| compound | functional | result |
|---|---|---|
| Fd-3m LaRu2(111) on Fm-3m Au(111), fit 2 | r²SCAN+rVV10 | ideal work of separation (W_sep) 2.65 J/m²; closest atomic contact across the interface 2.75 angstrom; contact potential difference -2.46 eV |
| Pnma Sb2S3(101) on Pm-3m SrTiO3(100), fit 3 | r²SCAN+rVV10 | ideal work of separation (W_sep) 0.595 J/m²; closest atomic contact across the interface 2.14 angstrom; interfacial dipole 1.28 eV |